Simulation summary

We ran rev-vdW-DF2 on cyclo[C(CH2CH3)(SiI2)CHCHCHCH] adsorbed on Ni/Si-terminated NiSi(010) (axes b < a < c) (remark: some starts fell apart, so it may be short-lived) and found that its shortest bond from adsorbate Si to surface Ni is 2.25 Å, its shortest bond from adsorbate Si to surface Si is 2.81 Å, its shortest bond from adsorbate I to surface Ni is 2.67 Å, its shortest bond from adsorbate C to surface Ni is 2.19 Å, its shortest bond from adsorbate C to surface Si is 1.94 Å and its longest C-C bond length within the adsorbate is 1.57 Å.